Relaxed structures from a DFT study of interstitial H near the interface of SiO2 on the polar faces of Al0.25Ga0.75N

They can include metastable forms and reference structures, such as a clean host or a free molecule. Learned potentials proposed many of the starting structures, and made any amorphous part.

A periodic cell (Al20Ga59H7N75O73Si33, net moment 1 μB), relaxed in r2SCAN:
267
Lattice="11.4786 0 0 -0.4415 11.4701 0 0.8757 -0.6175 24.9292" pbc="T T T"
N 2.294 8.836 0.447
N 8.491 7.17 0.49
N 4.621 11.058 0.585
N 9.4 4.151 0.685
N 6.237 4.889 0.747
N 3.291 5.713 0.723
N 0.157 6.442 0.706
N 5.418 7.928 0.686
N 1.031 3.39 0.848
N 10.751 9.56 0.845
N 7.783 10.32 0.841
N 1.877 0.412 0.864
N 10.371 1.128 0.928
N 7.223 1.899 0.866
N 4.13 2.692 0.951
Ga 10.289 7.709 1.233
Ga 4.091 9.296 1.217
Ga 6.79 0.08 1.349
Ga 3.742 0.844 1.308
Ga 11.151 4.695 1.34
Ga 8.028 5.401 1.255
Ga 1.917 7.028 1.269
Ga 7.217 8.511 1.306
Al 1.049 10.063 1.283
Ga 9.011 2.387 1.406
Ga 2.783 3.97 1.428
Al 5.017 6.169 1.378
Al 9.483 10.851 1.438
Al 0.591 1.652 1.458
Ga 5.907 3.165 1.5
N 8.034 5.448 3.243
N 10.274 7.721 3.213
N 4.106 9.225 3.22
N 1.101 9.983 3.2
N 6.774 0.087 3.3
N 3.726 0.853 3.283
N 0.626 1.644 3.321
N 8.974 2.404 3.35
N 11.169 4.689 3.285
N 5.006 6.218 3.278
N 1.972 7.013 3.256
N 7.159 8.483 3.256
N 9.444 10.794 3.31
N 5.909 3.205 3.412
N 2.807 3.997 3.361
Ga 1.949 0.328 3.877
Ga 10.324 1.123 3.931
Ga 4.121 2.652 3.945
Ga 1.03 3.435 3.948
Ga 9.391 4.209 3.925
Al 6.319 4.975 3.921
Al 3.262 5.748 3.908
Ga 0.163 6.481 3.875
Ga 8.514 7.222 3.893
Al 5.423 7.988 3.866
Al 2.382 8.761 3.882
Ga 10.782 9.501 3.864
Ga 7.661 10.273 3.916
Ga 4.573 11.02 3.917
Ga 7.209 1.872 3.967
N 1.939 0.341 5.824
N 6.326 4.974 5.817
N 3.233 5.758 5.811
N 8.525 7.247 5.848
N 5.416 8.028 5.779
N 2.406 8.74 5.81
N 10.777 9.514 5.812
N 10.32 1.113 5.866
N 7.192 1.839 5.904
N 4.115 2.65 5.885
N 0.995 3.445 5.879
N 9.443 4.215 5.873
N 0.187 6.452 5.85
N 7.624 10.31 5.874
N 4.6 11.009 5.885
Al 1.928 6.985 6.422
Ga 9.433 10.781 6.449
Al 6.766 0.088 6.484
Ga 3.701 0.841 6.479
Ga 0.618 1.623 6.474
Ga 8.982 2.398 6.457
Ga 5.899 3.187 6.488
Ga 2.782 3.96 6.456
Al 11.184 4.698 6.454
Ga 8.081 5.465 6.517
Ga 5.012 6.248 6.503
Ga 10.305 7.744 6.459
Ga 7.177 8.507 6.497
Al 4.142 9.256 6.452
Ga 1.058 10.033 6.457
N 11.187 4.67 8.339
N 1.933 6.963 8.324
N 6.763 0.108 8.382
N 3.675 0.887 8.435
N 0.654 1.578 8.418
N 8.98 2.385 8.377
N 5.868 3.228 8.444
N 2.814 3.92 8.393
N 10.281 7.772 8.408
N 4.181 9.233 8.368
N 1.071 10.096 8.424
N 9.442 10.768 8.387
N 8.039 5.445 8.47
N 5.063 6.247 8.5
N 7.137 8.482 8.464
Al 4.12 2.677 8.943
Ga 0.122 6.465 8.943
Ga 2.384 8.76 8.922
Ga 10.313 1.104 8.976
Ga 7.211 1.909 9.026
Ga 1.035 3.393 9.038
Ga 9.42 4.166 9.019
Ga 3.276 5.686 9.034
Ga 7.662 10.283 9.004
Ga 4.564 11.044 9.03
Al 1.961 0.371 9.051
Al 6.323 4.951 9.134
Ga 8.519 7.241 9.106
Ga 10.782 9.539 9.076
Al 5.425 8.01 9.152
N 4.09 2.727 10.781
N 10.304 1.12 10.881
N 9.437 4.103 10.931
N 0.158 6.49 10.867
N 2.365 8.688 10.86
N 7.698 10.29 10.923
N 1.995 0.391 11.003
N 7.258 1.915 10.978
N 0.997 3.31 10.985
N 3.206 5.722 11.023
N 8.541 7.243 11.048
N 4.536 11.024 11.02
N 6.319 4.931 11.095
N 5.347 8.08 11.145
N 10.832 9.58 11.077
Al 1.879 6.954 11.194
Ga 6.798 0.112 11.525
Ga 3.808 1.002 11.514
Ga 11.202 4.674 11.52
Ga 9.437 10.832 11.539
Al 0.554 1.541 11.566
Al 9.024 2.369 11.56
Ga 5.823 3.082 11.582
Ga 1.182 10.053 11.578
Ga 2.752 3.89 11.657
Ga 8.163 5.406 11.661
Ga 10.336 7.741 11.745
Ga 7.223 8.539 11.688
Al 3.948 9.337 11.664
Ga 4.98 6.216 11.797
O 5.072 1.971 13.035
O 2.684 9.752 13.115
O 11.716 0.955 13.184
H 2.803 3.773 13.176
O 6.947 -0.072 13.296
O 9.309 2.129 13.252
O 11.388 5.144 13.259
H 10.546 7.86 13.257
O 8.689 5.24 13.378
O 7.533 8.907 13.458
O 5.003 6.043 13.624
O 9.093 11.032 13.74
Si 10.297 1.079 13.962
Si 7.509 10.402 14.043
Si 10.081 5.234 14.185
Si 5.211 2.262 14.647
O 3.267 7.688 14.612
Si 3.012 9.273 14.686
O 6.387 3.406 14.767
O 4.409 10.027 14.919
Si 4.147 6.355 14.954
O 3.741 2.702 15.161
O 10.162 4.001 15.222
O 3.015 5.214 15.225
O 10.08 6.558 15.158
O 10.621 1.454 15.499
O 5.623 1.007 15.565
O 6.934 10.468 15.567
O 1.164 3.204 15.66
Si 2.69 3.74 15.817
O 1.9 9.544 15.83
O 7.748 5.59 15.89
Si 5.387 10.906 15.861
Si 11.075 2.949 16.007
Si 7.122 4.072 16.062
O 5.046 6.59 16.324
Si 8.941 6.672 16.283
H 0.654 5.76 16.512
O 8.639 8.271 16.521
O 8.139 3.011 16.739
O 10.93 9.654 16.653
O 5.919 4.272 17.137
Si 0.978 9.398 17.174
O 2.951 3.795 17.39
Si 9.479 9.394 17.355
O 4.9 10.559 17.355
O 10.633 3.064 17.575
O 8.622 10.748 17.632
Si 5.587 5.771 17.654
O 9.467 6.183 17.737
O 1.085 7.943 17.931
Si 9.076 2.971 18.073
O 1.446 10.544 18.243
O 6.918 6.283 18.482
Si 3.13 4.615 18.748
O 4.382 5.649 18.714
Si 5.381 -0.457 18.907
O 8.891 1.594 18.877
Si 8.429 5.784 18.919
O 9.88 8.911 18.854
Si 8.481 0.044 18.962
O 1.83 5.543 19.005
O 4.488 0.888 19.108
O 8.583 4.171 19.062
O 6.907 -0.059 19.171
Si 1.386 7.071 19.294
Si 1.695 -0.365 19.769
O 3.413 3.436 19.804
O 4.463 9.728 19.795
O 2.103 1.188 19.966
O 2.609 7.82 20.035
Si 3.592 1.856 20.073
Si 9.959 9.842 20.191
O 11.201 10.866 20.19
O 8.901 6.503 20.283
O 11.574 6.894 20.278
O 8.666 10.789 20.273
Si 3.281 9.116 20.729
O 2.164 10.283 20.82
Si 10.182 7.127 21.059
O 10.042 8.719 21.331
O 4.349 1.89 21.496
O 5.792 -0.263 22.079
O 3.653 8.67 22.253
Si 5.253 1.153 22.59
O 10.101 6.452 22.563
O 5.347 4.172 23.238
O 1.558 7.31 23.237
O 6.156 8.631 23.156
O 11.482 4.274 23.284
O 2.753 4.698 23.343
O 6.453 1.928 23.368
O 10.201 1.911 23.379
O 8.781 4.099 23.381
O 7.399 6.247 23.397
O 1.551 0.879 23.493
O 4.683 6.601 23.537
Ga 6.021 10.368 23.523
O 8.207 -0.567 23.564
O 8.738 8.323 23.571
Si 2.699 8.38 23.553
O 10.342 10.345 23.614
O 4.133 0.648 23.73
Ga 7.02 3.71 23.727
Ga 1.191 5.571 23.679
Si 8.957 6.737 23.679
O 1.998 9.861 23.672
Si 10.21 3.456 23.796
Si 4.204 5.069 23.849
Si 6.151 7.231 23.838
Ga 11.284 0.588 23.877
Si 2.718 -0.057 24.032
Si 8.869 9.852 23.997
H 8.061 1.254 24.77
H 1.936 2.763 24.752
H 11.572 9.037 24.753
H 5.097 2.119 24.867

A periodic cell (Al20Ga59H7N75O73Si33, net moment 1 μB), relaxed in r2SCAN:
267
Lattice="11.4786 0 0 -0.4415 11.4701 0 0.8757 -0.6175 24.9292" pbc="T T T"
N 2.268 8.856 0.424
N 8.463 7.191 0.465
N 4.589 11.077 0.554
N 9.372 4.173 0.655
N 6.212 4.909 0.724
N 3.267 5.732 0.691
N 0.131 6.461 0.673
N 5.391 7.945 0.655
N 1.843 0.43 0.843
N 7.191 1.919 0.845
N 1.003 3.409 0.822
N 10.718 9.575 0.82
N 7.745 10.343 0.822
N 10.341 1.155 0.909
N 4.1 2.712 0.928
Ga 8 5.421 1.233
Ga 1.891 7.042 1.243
Ga 10.26 7.722 1.207
Ga 4.064 9.313 1.189
Ga 6.754 0.1 1.328
Ga 3.71 0.862 1.281
Ga 11.123 4.714 1.312
Ga 7.186 8.529 1.28
Al 1.016 10.079 1.255
Al 0.562 1.673 1.438
Ga 8.977 2.411 1.384
Ga 2.755 3.989 1.402
Al 4.989 6.187 1.354
Al 9.451 10.872 1.407
Ga 5.876 3.184 1.479
N 7.998 5.451 3.22
N 1.94 7.011 3.229
N 10.239 7.721 3.184
N 7.124 8.488 3.229
N 4.074 9.229 3.188
N 1.069 9.987 3.17
N 6.737 0.096 3.276
N 3.693 0.862 3.253
N 0.594 1.655 3.298
N 8.935 2.415 3.326
N 2.776 4.001 3.334
N 11.135 4.694 3.257
N 4.974 6.22 3.257
N 9.409 10.803 3.28
N 5.872 3.212 3.39
Ga 1.919 0.334 3.845
Al 5.388 7.99 3.84
Al 2.35 8.759 3.848
Ga 10.746 9.503 3.824
Ga 10.288 1.135 3.898
Ga 7.17 1.881 3.946
Ga 4.088 2.657 3.929
Ga 1.002 3.446 3.925
Ga 9.358 4.217 3.906
Al 6.285 4.976 3.91
Al 3.23 5.745 3.89
Ga 0.13 6.481 3.85
Ga 8.478 7.222 3.863
Ga 7.624 10.279 3.883
Ga 4.533 11.024 3.888
N 1.906 0.336 5.786
N 10.279 1.12 5.831
N 6.291 4.958 5.811
N 3.199 5.737 5.794
N 0.149 6.437 5.826
N 8.48 7.231 5.816
N 5.374 8.015 5.752
N 2.373 8.72 5.769
N 10.735 9.499 5.77
N 7.582 10.303 5.843
N 4.555 10.999 5.848
N 7.147 1.835 5.88
N 4.08 2.641 5.869
N 0.967 3.447 5.854
N 9.405 4.213 5.855
Al 6.714 0.082 6.446
Ga 0.587 1.623 6.427
Ga 8.931 2.399 6.432
Al 11.147 4.68 6.442
Al 1.895 6.966 6.392
Ga 10.26 7.726 6.415
Al 4.103 9.249 6.423
Ga 1.028 10.018 6.394
Ga 9.399 10.782 6.388
Ga 3.665 0.833 6.469
Ga 5.854 3.172 6.502
Ga 2.752 3.94 6.465
Ga 8.042 5.454 6.513
Ga 4.973 6.232 6.487
Ga 7.136 8.492 6.455
N 6.702 0.088 8.336
N 11.143 4.631 8.332
N 1.895 6.926 8.292
N 4.137 9.218 8.334
N 1.038 10.06 8.342
N 9.413 10.768 8.325
N 3.632 0.86 8.418
N 0.619 1.573 8.359
N 8.919 2.382 8.353
N 2.785 3.879 8.411
N 10.221 7.735 8.362
N 7.089 8.46 8.425
N 5.826 3.191 8.468
N 7.998 5.431 8.478
N 5.023 6.216 8.483
Ga 10.285 1.124 8.891
Ga 0.08 6.436 8.896
Ga 2.344 8.731 8.873
Ga 7.614 10.277 8.884
Al 1.905 0.338 8.996
Ga 7.168 1.854 9.032
Al 4.079 2.622 9.014
Ga 9.374 4.145 9.031
Ga 3.239 5.653 9.031
Ga 10.756 9.503 8.956
Ga 1.001 3.358 9.05
Al 6.28 4.921 9.143
Ga 8.462 7.232 9.098
Al 5.368 7.986 9.105
Ga 4.511 11.03 9.053
N 10.264 1.147 10.797
N 11.579 6.461 10.811
N 2.314 8.648 10.807
N 7.7 10.29 10.795
N 1.846 0.314 10.88
N 4.063 2.644 10.858
N 10.784 9.523 10.941
N 7.23 1.795 10.993
N 0.954 3.259 11.016
N 9.382 4.073 10.96
N 3.165 5.692 11.022
N 4.498 10.983 11.033
N 6.288 4.897 11.108
N 8.453 7.268 11.083
N 5.288 8.048 11.091
Al 1.824 6.918 11.162
Ga 9.456 10.83 11.235
Ga 11.171 4.651 11.51
Ga 1.113 10.011 11.468
Ga 6.749 -0.022 11.565
Al 0.499 1.456 11.56
Al 8.97 2.31 11.561
Ga 5.812 3.016 11.594
Ga 7.096 8.619 11.575
Al 3.883 9.305 11.645
Ga 2.735 3.83 11.682
Ga 8.115 5.395 11.686
Ga 10.299 7.736 11.668
Ga 3.63 0.917 11.754
Ga 4.94 6.19 11.792
O 6.604 10.067 13.016
O 11.511 0.702 13.108
O 2.637 9.643 13.075
O 5.483 2.039 13.156
H 2.765 3.857 13.208
O 11.409 5.268 13.21
H 10.588 7.948 13.156
O 9.162 1.933 13.25
O 8.721 5.274 13.397
O 5.012 6.22 13.636
Si 10.177 0.941 14.018
O 8.928 10.924 14.133
Si 10.134 5.391 14.174
O 7.932 8.353 14.323
Si 7.584 9.972 14.331
Si 5.396 2.472 14.704
Si 2.989 9.452 14.686
O 6.461 3.709 14.795
O 3.449 7.925 14.81
O 4.198 10.503 14.86
Si 4.211 6.514 15.008
O 10.029 6.799 15.025
O 3.891 2.88 15.155
O 3.051 5.384 15.243
O 10.336 4.229 15.267
O 10.672 1.59 15.426
Si 8.572 7.326 15.486
O 6.724 10.441 15.606
O 5.852 1.239 15.66
O 1.28 3.297 15.681
Si 2.8 3.88 15.813
O 7.698 5.956 15.783
O 1.862 9.681 15.823
Si 5.715 -0.352 15.892
Si 11.171 3.053 15.965
Si 7.215 4.394 16.04
O 5.114 6.715 16.38
O 8.289 3.35 16.651
O 8.637 8.439 16.677
O 10.948 9.779 16.659
O 6.083 4.465 17.204
Si 0.989 9.516 17.186
O 3.083 3.957 17.387
Si 9.535 9.549 17.416
O 4.748 10.733 17.36
O 10.714 3.164 17.544
H 10.324 5.693 17.55
O 8.68 10.916 17.621
Si 5.688 5.942 17.718
O 9.677 6.364 17.784
O 1.105 8.05 17.917
Si 9.139 3.145 18.022
O 1.431 10.648 18.285
O 7.047 6.482 18.476
O 8.832 1.767 18.786
Si 3.215 4.765 18.761
O 4.485 5.786 18.782
Si 5.375 -0.328 18.917
Si 8.499 0.201 18.933
Si 8.549 5.963 18.895
O 9.956 9.106 18.911
O 8.706 4.343 19.04
O 1.895 5.686 18.977
O 6.928 0.007 19.094
O 4.541 1.043 19.163
Si 1.419 7.204 19.291
Si 1.717 -0.227 19.803
O 3.448 3.579 19.824
O 4.487 9.848 19.802
O 2.126 1.33 19.95
O 2.628 7.969 20.027
Si 3.609 1.999 20.101
O 9.142 -0.48 20.264
O 11.679 -0.433 20.29
O 8.937 6.682 20.287
O 11.611 7.027 20.284
Si 9.989 10.023 20.253
Si 3.306 9.247 20.743
O 2.211 10.435 20.846
Si 10.22 7.274 21.075
O 10.07 8.867 21.365
O 4.317 1.997 21.547
O 5.782 -0.196 22.05
O 3.656 8.763 22.261
Si 5.227 1.202 22.595
O 10.123 6.542 22.555
O 6.141 8.661 23.126
O 5.342 4.225 23.2
O 1.57 7.325 23.188
O 10.176 1.943 23.345
O 8.764 4.142 23.348
O 11.457 4.306 23.251
O 2.736 4.716 23.311
O 6.423 1.966 23.385
O 7.384 6.28 23.362
O 8.176 -0.538 23.535
O 1.525 0.903 23.468
O 4.654 6.638 23.506
Si 2.685 8.411 23.537
Ga 5.988 10.399 23.49
Ga 1.175 5.595 23.648
O 8.706 8.356 23.551
O 10.309 10.382 23.619
O 4.108 0.646 23.713
Ga 7.004 3.752 23.711
Si 8.942 6.771 23.652
O 1.944 9.875 23.664
Si 10.187 3.487 23.766
Si 4.185 5.099 23.816
Si 6.13 7.258 23.805
Ga 11.258 0.625 23.861
Si 2.683 -0.042 24.012
Si 8.833 9.884 23.983
H 8.024 1.275 24.749
H 1.91 2.778 24.725
H 11.541 9.052 24.729
H 5.08 2.144 24.846

A periodic cell (Al20Ga59H7N75O73Si33, net moment 1 μB), relaxed in r2SCAN:
267
Lattice="11.4786 0 0 -0.4415 11.4701 0 0.8757 -0.6175 24.9292" pbc="T T T"
N 2.257 8.826 0.412
N 8.449 7.18 0.491
N 4.58 11.05 0.57
N 9.36 4.151 0.651
N 6.203 4.883 0.719
N 3.255 5.703 0.692
N 0.117 6.436 0.675
N 5.382 7.919 0.663
N 1.825 0.395 0.835
N 7.18 1.894 0.841
N 0.991 3.382 0.82
N 10.714 9.555 0.809
N 7.738 10.313 0.806
N 10.329 1.128 0.901
N 4.09 2.69 0.938
Ga 7.989 5.397 1.243
Ga 1.88 7.016 1.247
Ga 10.253 7.706 1.219
Ga 4.051 9.285 1.202
Ga 6.75 0.078 1.337
Ga 3.694 0.84 1.29
Ga 11.111 4.687 1.319
Ga 7.17 8.511 1.304
Al 1.008 10.05 1.267
Al 0.549 1.646 1.439
Ga 8.966 2.387 1.383
Ga 2.74 3.964 1.414
Al 4.978 6.16 1.359
Al 9.441 10.847 1.407
Ga 5.867 3.161 1.485
N 7.986 5.441 3.219
N 1.928 7.005 3.224
N 10.229 7.714 3.185
N 7.109 8.48 3.237
N 4.059 9.218 3.192
N 1.054 9.976 3.172
N 6.725 0.085 3.277
N 3.676 0.849 3.257
N 0.58 1.641 3.296
N 8.924 2.404 3.32
N 2.76 3.993 3.34
N 11.123 4.684 3.257
N 4.96 6.21 3.254
N 9.394 10.791 3.274
N 5.861 3.201 3.391
Ga 10.73 9.497 3.838
Ga 1.901 0.323 3.859
Ga 10.273 1.121 3.902
Ga 4.073 2.648 3.933
Ga 0.984 3.433 3.932
Ga 9.345 4.205 3.908
Al 6.271 4.969 3.91
Al 3.215 5.742 3.895
Ga 0.119 6.475 3.857
Ga 8.467 7.215 3.872
Al 5.373 7.98 3.851
Al 2.334 8.751 3.858
Ga 7.612 10.271 3.895
Ga 4.521 11.016 3.899
Ga 7.161 1.872 3.952
N 1.884 0.338 5.797
N 10.26 1.116 5.827
N 9.393 4.215 5.848
N 6.273 4.967 5.8
N 3.182 5.753 5.792
N 0.14 6.447 5.821
N 8.468 7.237 5.814
N 5.359 8.019 5.756
N 2.353 8.731 5.772
N 10.714 9.508 5.774
N 7.564 10.307 5.839
N 7.137 1.839 5.882
N 4.062 2.646 5.869
N 0.946 3.448 5.857
N 4.54 11.003 5.859
Ga 0.556 1.625 6.44
Ga 8.927 2.401 6.441
Al 11.132 4.698 6.441
Al 1.88 6.983 6.411
Ga 10.249 7.733 6.426
Al 4.082 9.246 6.432
Ga 1.001 10.018 6.418
Ga 9.372 10.784 6.413
Al 6.708 0.085 6.458
Ga 3.644 0.838 6.468
Ga 5.843 3.185 6.486
Ga 2.733 3.959 6.452
Ga 8.027 5.458 6.505
Ga 4.958 6.239 6.496
Ga 7.124 8.502 6.469
N 6.696 0.108 8.346
N 11.129 4.672 8.323
N 1.882 6.967 8.306
N 4.117 9.219 8.337
N 9.365 10.781 8.335
N 3.607 0.879 8.427
N 0.577 1.589 8.372
N 8.917 2.398 8.356
N 5.808 3.225 8.441
N 2.767 3.921 8.389
N 10.216 7.751 8.357
N 7.085 8.476 8.422
N 0.993 10.077 8.357
N 7.979 5.434 8.453
N 5.008 6.232 8.484
Ga 10.243 1.108 8.943
Ga 0.075 6.473 8.927
Ga 2.311 8.775 8.943
Al 1.856 0.344 8.984
Ga 7.154 1.902 9.011
Al 4.065 2.675 8.951
Ga 0.981 3.396 9.015
Ga 9.365 4.172 9.022
Ga 3.216 5.697 9.044
Ga 10.697 9.528 9.01
Ga 7.592 10.282 8.968
Ga 4.509 11.016 8.997
Al 6.272 4.948 9.143
Ga 8.462 7.232 9.079
Al 5.377 7.998 9.118
N 4.045 2.688 10.81
N 11.589 6.506 10.845
N 1.847 0.38 10.885
N 10.232 1.132 10.851
N 7.211 1.906 10.947
N 9.391 4.115 10.944
N 2.296 8.728 10.862
N 10.666 9.553 10.943
N 7.597 10.304 10.882
N 0.953 3.333 10.956
N 3.151 5.73 11.041
N 8.478 7.226 11.015
N 4.464 10.992 10.994
N 6.278 4.931 11.115
N 5.333 8.051 11.072
Al 1.826 6.996 11.218
Ga 3.632 0.907 11.27
Ga 6.705 0.122 11.516
Al 0.493 1.563 11.495
Al 8.963 2.371 11.547
Ga 11.169 4.7 11.502
Ga 9.351 10.83 11.453
Ga 5.795 3.078 11.6
Ga 7.177 8.538 11.639
Ga 2.704 3.884 11.668
Ga 8.134 5.419 11.698
Ga 10.262 7.765 11.689
Al 3.936 9.253 11.656
Ga 0.967 10.039 11.699
Ga 4.938 6.235 11.794
O 11.691 1.104 13.146
O 5.312 2.156 13.139
H 2.772 3.758 13.19
O 11.446 5.178 13.242
H 10.459 7.857 13.205
O 6.889 -0.124 13.282
O 9.233 2.168 13.256
O 3.235 9.18 13.268
O 8.757 5.354 13.419
O 7.568 8.905 13.403
O 4.968 6.259 13.643
O 9.088 11.075 13.671
Si 10.275 1.133 13.914
Si 7.528 10.401 13.98
Si 10.164 5.282 14.195
Si 5.407 2.366 14.724
Si 3.27 9.203 14.869
O 6.502 3.568 14.951
Si 4.337 6.336 15.115
O 3.899 2.692 15.242
O 10.285 4.034 15.228
O 10.234 6.573 15.247
O 4.345 10.332 15.202
O 3.148 5.22 15.271
O 3.598 7.741 15.42
O 10.663 1.473 15.459
O 7.044 10.461 15.535
O 1.292 3.21 15.647
O 5.924 1.153 15.664
O 1.881 9.534 15.747
Si 2.821 3.732 15.821
Si 5.573 11.042 15.949
Si 11.197 2.942 15.96
O 7.978 5.508 16.09
Si 7.324 4.004 16.259
O 5.394 6.288 16.379
Si 9.097 6.663 16.376
O 8.697 8.245 16.607
O 10.91 9.704 16.679
O 8.365 2.898 16.814
Si 0.984 9.515 17.06
O 3.061 3.812 17.41
H 0.389 7.249 17.367
Si 9.465 9.414 17.431
O 6.237 4.117 17.474
O 5.302 10.679 17.494
O 10.855 3.036 17.562
Si 5.83 5.646 17.808
O 9.714 6.265 17.84
O 8.578 10.727 17.767
O 0.997 7.84 17.853
Si 9.329 2.922 18.127
O 1.522 10.448 18.253
O 7.133 6.252 18.618
Si 3.279 4.62 18.756
O 4.545 5.634 18.787
O 9.979 8.925 18.899
Si 5.573 -0.355 19.023
O 9.18 1.575 18.994
O 1.978 5.58 18.992
Si 8.66 5.771 18.993
Si 8.593 0.086 19.129
O 4.577 0.926 19.13
O 8.872 4.166 19.083
Si 1.499 7.042 19.39
O 7.034 0.15 19.462
Si 1.781 -0.333 19.748
O 2.153 1.23 19.84
O 3.486 3.465 19.84
O 4.611 9.783 19.828
O 2.658 8.011 19.855
Si 3.643 1.878 20.067
O 11.301 10.885 20.181
Si 10.084 9.835 20.251
O 9.082 6.485 20.371
O 11.722 6.848 20.367
O 8.78 10.753 20.394
Si 3.39 9.207 20.717
O 2.296 10.393 20.807
Si 10.328 7.118 21.172
O 10.263 8.715 21.377
O 4.31 1.878 21.523
O 5.718 -0.289 22.105
O 3.642 8.617 22.201
Si 5.219 1.143 22.614
O 10.184 6.467 22.667
O 6.13 8.622 23.134
O 5.326 4.16 23.21
O 11.472 4.236 23.248
O 1.552 7.289 23.182
O 10.159 1.904 23.345
O 8.756 4.097 23.335
O 2.731 4.697 23.301
O 1.513 0.855 23.445
O 6.435 1.914 23.359
O 7.396 6.254 23.377
O 8.166 -0.57 23.527
O 4.668 6.586 23.505
O 8.727 8.331 23.503
Si 2.684 8.363 23.523
Ga 5.985 10.353 23.538
O 2.007 9.855 23.601
O 10.301 10.354 23.585
O 4.091 0.666 23.748
Ga 6.999 3.703 23.713
Ga 1.162 5.553 23.667
Si 8.944 6.752 23.694
Si 10.18 3.449 23.765
Si 4.18 5.056 23.823
Si 6.131 7.221 23.818
Ga 11.249 0.594 23.861
Si 2.68 -0.067 24.009
Si 8.83 9.856 23.968
H 8.014 1.249 24.745
H 1.899 2.756 24.724
H 11.535 9.027 24.717
H 5.051 2.125 24.856
